Computed values

[DFT-LDA] rhombohedral LiNaNbO6Ta (R3, #146): volume = 11.5 Å³/atom
[r2SCAN meta-GGA] (010) monoclinic ordered Zr0.5Hf0.5Si surface (P21/m, #11), 5.6-Å-thick slab (remark: doubtful: it includes the strain energy of another functional's geometry): surface energy = 1.88 J/m2